Calculated properties

| Formula | Space group | Case | Functional | Remark | Energy of formation [eV per atom] | observed |
|---|---|---|---|---|---|---|
| InK₂O₂Se₂Tl | Pmm2 | 1 + 1 superlattice | LAK | doubtful: it includes the strain energy of another functional's geometry | -1.1 | - |
| In₂PSb | P4̄m2 | - | WC | doubtful: it includes the strain energy of another functional's geometry | -0.1 | - |
| zirconium tetrachloride | P2/c | - | LDA | - | -2.1 | formation enthalpy = -979.8 kJ/mol (monoclinic, 298 K) |
| As₂Mo₂P₂TaW | Pmm2 | 2 + 2 superlattice | r2SCAN | - | -0.5 | - |
| Cd₄SSe₂Te | P3m1 | 2 + 2 superlattice | PBE+D3(BJ) | - | -0.5 | - |
| CdHgO₂ | P3m1 | - | PBE | doubtful: it includes the strain energy of another functional's geometry | -0.6 | - |
| YScAl2N4 | Cm | - | MACE-MPA-0 (machine-learned potential) | - | -1.3 | - |
| CuS₂Ta | P6₃mc | - | MACE-MPA-0 (machine-learned potential) | - | -0.8 | - |
| MnCdAsI | P3m1 | - | PBEsol | doubtful: it includes the strain energy of another functional's geometry | -0.1 | - |
| BiOCl | P4/nmm | - | LDA | - | -1.6 | formation enthalpy = -366.9 kJ/mol, or -1.268 eV/atom (298.15 K) |
| F₂STa | P4/mmm | - | PBEsol | - | -2.0 | - |
| AlAsGaN | P3m1 | - | SevenNet-l3i5 (machine-learned potential) | - | -0.2 | - |
| PdPtGeSi | Pc | 2 + 2 superlattice | MACE-MPA-0 (machine-learned potential) | - | -0.5 | - |
| C₂TaTiVW | Pm | 1 + 1 superlattice | PBE | - | -0.5 | - |
| AlIn₂MnO₆ | P6̄m2 | 1 + 1 superlattice | RPBE | doubtful: it includes the strain energy of another functional's geometry | -1.8 | - |
| AlGa₄InP₆ | P3m1 | 1 + 1 superlattice | PBEsol | - | -0.4 | - |
| vanadium disulfide | I4̄2d | - | TPSS | doubtful: it includes the strain energy of another functional's geometry | -0.6 | - |
| C₃N₃Nb₅Ta | P31m | 1 + 1 superlattice | rSCAN | doubtful: it includes the strain energy of another functional's geometry | -1.0 | - |
| AgSn | R-3m | - | r2SCAN | - | 0.1 | - |
| AlGaNP | Pm | 1 + 1 superlattice | LDA | doubtful: it includes the strain energy of another functional's geometry | -0.6 | - |
| AlGaN₄Sc₂ | P4/mmm | 3 + 3 superlattice | PBE | - | -1.1 | - |
| AsLiSe₂ | Cm | - | AM05 | doubtful: it includes the strain energy of another functional's geometry | -0.5 | - |
| Ni₃SSe | R3 | 1 + 1 superlattice | LDA | - | -0.4 | - |
| WMoSe2S2 | P-6m2 | 2 + 2 superlattice | r2SCAN+rVV10 | - | -0.8 | - |